First-principles data

| crystal | space group | functional | bulk modulus [GPa] |
|---|---|---|---|
| orthorhombic TiTe5 | Cmcm | r²SCAN+rVV10 | 26 |